Crystal; Symmetry; Functional; Result
Ca2MgRhO6; P21/c; DFT-HSE06; calculated minimum vertical gap between the valence and conduction bands 1.35 eV
Ni₂MnNb; P4/mmm; DFT-r2SCAN; incompressibility 178 GPa